According to rSCAN, Ti3Ni3Si2Ge (space group P-6) (remark: doubtful: it includes the strain energy of another functional's geometry) has a formation energy of -0.79 eV per atom.

At the PET-OMAD-S+D3(BJ) (machine-learned potential) level, AgAuCl4 (space group C2/m) (+3% uniaxial strain along [001]) shows an E_strained − E_unstrained of 2.245 meV/atom and a stress along the uniaxial loading direction (positive for tension) of 0.980 GPa.